[DFT-PBE] nickel hydride Ni4H3 (Pm-3m, cubic): maximum local magnetic moment = 0.10 μB, μ_0M = 0.07 T, Fermi-level spin polarization magnitude = 29 %, energy gain of the FM state over the most stable alternative spin configuration = 0.0 meV per magnetic atom
[DFT-r2SCAN] barium vanadium ruthenium hydride BaVRuH6 (Fdd2, orthorhombic): maximum local magnetic moment = 1.83 μB, μ_0M = 0.32 T, energy gain of the FM state over the most stable alternative spin configuration = 6 meV per magnetic atom
[DFT-r2SCAN] Mg2MnGa3 intermetallic (Cmcm, orthorhombic): maximum local magnetic moment = 3.17 μB, μ_0M = 0.00 T, Fermi-level spin polarization magnitude = 0.0 %, energy gain of the FM state over the most stable alternative spin configuration = -54 meV per magnetic atom
[r2SCAN+U] chromium titanium osmium oxide CrTiOsO6 (P4_2nm, tetragonal): maximum local magnetic moment = 2.32 μB, μ_0M = 0.00 T, energy gain of the FM state over the most stable alternative spin configuration = -79.3 meV per magnetic atom